Computed values

Calculations on Bi2FeO6Ru [R3, rhombohedral] (uniaxially strained by -0.8% along [0001]) with CHGNet 0.3.0 (machine-learned potential) yield an atomic volume of 13.0 Å³ per atom. Calculations on SnGeF8 [C2/m] with PET-MAD-S 1.6+D3(BJ) (machine-learned potential) yield an atomic volume of 12.2 Å³ per atom. Calculations on Al2C3Ti5 MAX phase with DFT (PBE) yield an atomic volume of 13.3 Å³ per atom. With PBE+U, we obtain for Cu2EuGeS4 [P3121, trigonal] an atomic volume of 21.1 Å³ per atom.